First-principles data

HSE12s predicts that monoclinic GdC2 (#15) has a density of states within about 0.2 eV of the Fermi energy of 0.235 states/eV per atom, a spin polarization P close to the Fermi level of -1.06 % and a highest spin moment of any atom of 7.008 μB.